Calculations on C<sub>3</sub>H<sub>5</sub>N<sub>9</sub> (P-1) (under 1.5 GPa pressure) with r2SCAN+D3(BJ) yield a calculated band gap of 3.40 eV.

With r²SCAN, we obtain for ZnBa<sub>2</sub>B<sub>2</sub>O<sub>6</sub> (R-3m) a hole mass (harmonic mean over directions) of 1.365 m_e.

Calculations on MgV2O5 (Cmcm) with LDA+U yield a net moment of 0.25 μB/atom.

Calculations on mercury sulfide (P6<sub>3</sub>/mmc) with r²SCAN yield an energy of formation of -0.11 eV/atom. As measured, HgS (α, trigonal, P3121) has a formation enthalpy of -59 kJ/mol.

With GGA-PBEsol, we obtain for In<sub>2</sub>Ce<sub>2</sub>La (Imm2) (uniaxial [100] strain of -0.8%) a longest distance from La to its first shell of neighbours of 3.851 Å and a mean transverse strain of 0.347 %.

Calculations on Au<sub>8</sub>NbTi (P4/m) with r²SCAN yield a net moment of 0.14 μB/atom.

Calculations on Pb6Mg4Se4TeS5 (Pm) with HSE06 yield a calculated smallest direct gap of 1.013 eV.

With GGA-PBEsol, we obtain for Cd<sub>5</sub>TiSc<sub>4</sub> (P4/mmm) (-1% (110) biaxial strain) a lattice constant a of 3.444 Å, a lattice constant c of 17.05 Å, a density of 6.483 g/cm³, a mean distance to the nearest neighbour of 2.946 Å, a shortest distance from Cd to its first shell of neighbours of 2.870 Å and a longest distance from Cd to its first shell of neighbours of 3.477 Å.